Simulation summary

When unstrained Sn (I41/amd) is measured, the band gap is 0 eV (a metal, no gap). At the hybrid DFT (HSE06) level, β-Sn (I41/amd) (+0.8% biaxial strain in the (100) plane) shows a theoretical electronic band gap of 0.0 eV.